Simulation summary

We ran RPBE-D3//r2SCAN+rVV10 on MeOH adsorbed on amorphous SiO2 with 4.1 Si-CH3 per nm² (coverage 0.69 per nm², intact) (remark: not checked against measurements; one small patch, and a learned potential made the glass) and found that its adsorption energy (negative if bound) is -0.43 eV.
When AsH3 on Si(100)-(2×1) where every dimer carries one NH2 on one atom and one H on the other, the NH2 always on the same side of the row (intact molecule, surface coverage 0.85 nm^-2) is calculated with HSE06-D3//r2SCAN+rVV10 (remark: not checked against measurements), the adsorption energy (negative if bound) is -0.28 eV.
We ran RPBE-D3//r2SCAN+rVV10 on RuCp2 adsorbed on amorphous HfO2 with 6.7 F per nm² (intact molecule, surface coverage 0.84 nm^-2) (remark: not checked against measurements; one small patch, and a learned potential made the glass; the surface is metastable, as it has a lower form) and found that its adsorption energy (negative if bound) is -1.02 eV.
When atomic Cl adsorbed on chlorinated α-Al2O3(0001), with 5.1 terminal Cl and 5.1 bridging OH per nm² (areal density of adsorbates: 0.73 nm⁻²) is calculated with RPBE-D3//r2SCAN+rVV10 (remark: not checked against measurements), the adsorption energy (negative if bound) is -0.70 eV and the adsorption energy referenced to half a gas-phase Cl2 molecule is 0.59 eV.